DFT (LDA) run on strontium-doped Hf₀.₇₅Zr₀.₂₅O₂ in the polar Pca2_1 phase, Sr on 6.25% of cation sites with compensating V_O on 3.12% of O sites, fully relaxed (zero stress), one Hf₂₃Zr₇Sr₂O₆₂ SQS realization, single ferroelectric domain, Voigt axes 1 ∥ long lattice vector and 3 ∥ P counted from fluorite (remark: not checked against measurements) finished: elastic stiffness constant C11 = 379 GPa, elastic stiffness constant C22 = 358 GPa, elastic stiffness constant C33 = 357 GPa, elastic stiffness constant C23 = 122 GPa, elastic stiffness constant C13 = 128 GPa, elastic stiffness constant C12 = 154 GPa
B2GP-PLYP-D3(BJ)//ωB97X-D3(BJ) run on gas-phase dissociative ionization e⁻ + 1-C4F8 → CF2CFCF2CF2 + F⁺ + 2 e⁻, parent molecule: octafluoro-1-butene (remark: this method's mean absolute error is over its lab check's limit) finished: thermodynamic energy threshold E_thr at 0 K = 22.60 eV